Computed values

Ti-substituted ZrSi2(021) (Si-terminated, one Si → Ti, site depth 5.3 Å), axes c < a < b, Ti relaxes off the site | BEEF-vdW on rescaled rev-vdW-DF2 geometries (remark: the same calculation in rev-vdW-DF2 missed its lab check on pure metals) | energy to replace one silicon atom with titanium using the elemental solids as reservoirs: 1.85 eV
Ag_Ti defect at a depth of 4.5 Å in Si-terminated C49-TiSi2(021), a < c < b setting | r2SCAN+rVV10 on rescaled rev-vdW-DF2 geometries (remark: the same calculation in rev-vdW-DF2 missed its lab check on pure metals; the real surface would probably be partly covered by its own adatoms) | energy to replace one titanium atom with silver using the elemental solids as reservoirs: 4.48 eV
substitutional Rh atom in the topmost atomic layer of the stepped Ir(211) surface | RPBE on rescaled rev-vdW-DF2 geometries (remark: the same calculation in rev-vdW-DF2 missed its lab check on pure metals) | energy to replace one iridium atom with rhodium using the elemental solids as reservoirs: -0.35 eV | E_segr from a like site at 4.6 Å depth to this site (negative if exothermic): -0.28 eV